{"compound": "zinc-blende Si0.5Ge0.5", "system": "Zn incorporated on the Si sublattice, ordered alloy, q = 0, S = 1, ~C_3v", "method": "PBEsol on HSE06 geometries", "remark": "probably depends on the cell's size", "spin population summed over all Ge atoms [electrons]": 1.07, "spin population summed over all Si atoms [electrons]": 0.82, "spin population summed over all Zn atoms [electrons]": 0.11}